DFT results

At the r²SCAN+rVV10 with HSE06 band edges level, the 2D heterostructure Mo0.75W0.25Se2/HfSeS (remark: this method failed a lab check: barrier for holes) shows a hole barrier from HfSeS into Mo0.75W0.25Se2 of -0.584 eV.
According to r²SCAN+rVV10 with HSE06 band edges, I41/amd YSi2(001) on Fd-3m MgAl2O4(100) (remark: this method failed a lab check: a barrier's change between two metals on one substrate) has an n-SBH of 3.07 eV and a p-SBH of 4.20 eV.
According to r²SCAN+rVV10, HfSiO4(101) with a NdCd(100) overlayer (remark: this method failed a lab check: work of separation) has an interfacial work of separation of 1.86 J/m².
According to r²SCAN+rVV10 with HSE06 band edges, Cu(111)/KBr(001) (rock salt type) has an n-SBH of 2.36 eV.
According to a dielectric-dependent hybrid with spin–orbit coupling, β-AlIn0.25Ga0.75O3/β-In0.25Ga1.75O3 on β-In0.25Ga1.75O3(010) (remark: this method failed a lab check: barrier for holes) has a hole barrier from β-AlIn0.25Ga0.75O3 into β-In0.25Ga1.75O3 of -0.017 eV.
At the r²SCAN+rVV10 level, AgInTe2(110) with a B4C(010) overlayer shows an interfacial work of separation of 1.72 J/m², a minimum atom–atom distance between film and substrate of 2.13 angstrom and an interface dipole potential of -0.36 eV.
According to r²SCAN with HSE06 band edges, VH2/Si(111) (remark: this method failed its lab check) has an n-SBH of 0.32 eV and a p-SBH of 0.80 eV.
At the r²SCAN+rVV10 with HSE06 band edges level, SrCaSi(001) on a Sr3V2O8(0001) substrate shows a hole barrier from SrCaSi into Sr3V2O8 of 4.65 eV and an electron barrier from Sr3V2O8 into SrCaSi of 0.25 eV.
According to r²SCAN+rVV10, Fm-3m NiSi2(111) on P-3m1 ZrS2(0001) has a minimum atom–atom distance between film and substrate of 2.30 angstrom and an interface dipole potential of -0.91 eV.
According to r²SCAN+rVV10, Im-3m Mo(111) on Fm-3m CeO2(111) (remark: this method failed a lab check: work of separation) has an interfacial work of separation of 2.27 J/m².
At the r²SCAN+rVV10 level, Pt(111)/LiAlO2(100) (γ-LiAlO2 type) shows an interface spacing of 2.29 angstrom.
At the DFT (r2SCAN) level, a-Al2O3 with a largely disordered BeSc overlayer, with 2 interfacial O atoms per nm² (remark: a learned potential made the glass) shows a vacuum work function of the separated metal slab of 3.235 eV and a work of separation W_sep without relaxation of 3.625 J/m².
At the r²SCAN+rVV10 level, Rh(111) with a Ca(OH)2(0001) overlayer (remark: this method missed its lab check) shows a static dielectric constant ε⊥ of the film perpendicular to its plane of 4.30.
At the r²SCAN+rVV10 level, Fe2B(001) with a Ti3Ge(100) overlayer shows an interfacial work of separation of 4.42 J/m², a minimum atom–atom distance between film and substrate of 2.16 angstrom and a contact potential difference Φ(Ti3Ge) − Φ(Fe2B) of -1.54 eV.
According to HSE06 with spin–orbit coupling, the InAsP (81.25% P)/InAsP (37.5% P) interface (substrate: InAs0.3125P0.6875(001)) has an electron barrier from InAs0.1875P0.8125 into InAs0.625P0.375 of -0.199 eV, a hole barrier from InAs0.1875P0.8125 into InAs0.625P0.375 of -0.234 eV, a theoretical bandgap of InAs0.1875P0.8125 of 1.120 eV and a theoretical bandgap of InAs0.625P0.375 of 0.686 eV.
At the r²SCAN with HSE06 band edges level, MgIn/ZnO(10-10) (remark: this method failed its lab check) shows an n-SBH of -0.08 eV and a p-SBH of 2.58 eV.